DFT results

| Crystal | Symmetry | System | Method | Surface energy [J/m²] |
|---|---|---|---|---|
| Ag4Cu | Cmcm | (001) surface, 6.0 Å film | DFT-r2SCAN | 1.08 |